Computed values

- Si(110) surface with all other sites capped by H, band of the scissor of SiH2 bonded to Ge and Si (one mode per cell) at the reacting site after the step Si2H6(g) → Si2H5* + H* (at two bonded surface atoms (bare Ge and bare Ge)), in-plane cell area of 1.3 nm²: rev-vdW-DF2 (remark: the product may have lower forms) harmonic wavenumber 880 cm-1
- β-Si3N4(0001) with 6.0 NH2 and 6.0 NH per nm², band of the symmetric N-H stretch of weakly hydrogen-bonded NH2 bonded to Si (2 modes per cell) at the reacting site before the step N-H* + SiMe3Cl → N-SiMe3* + HCl, 1.5 nm² cell: rev-vdW-DF2 (remark: such values missed their lab check in r2SCAN+rVV10) harmonic wavenumber (intensity-weighted mean) 3391 cm-1
- alpha-quartz SiO2 [P3221], B on Si's site next to interstitial H, charge 0, C1 symmetry, local vibrational mode: the highest of 7, mainly a stretch of O-H: HSE06 at r2SCAN's lattice harmonic wavenumber 3783 cm-1
- hydroxylated (-111) face of monoclinic-phase HfO2 with singly coordinated OH at 2.3 nm⁻² and bridging OH at 2.3 nm⁻², band of the skeletal bend at Hf bonded to seven O (mixed with the Hf-O stretch of O bonded to C and Hf; antisymmetric Hf-O stretch of O bonded to C and two Hf; one mode per cell) at the reacting site after the step O-H* + Hf(OMe)4 → O-Hf(OMe)3* + MeOH, in-plane cell area of 1.3 nm²: DFT-PBEsol (remark: such values missed their lab check in r2SCAN+rVV10; the product may have lower forms; less sure, as it couples to atoms that were held) harmonic wavenumber 457 cm-1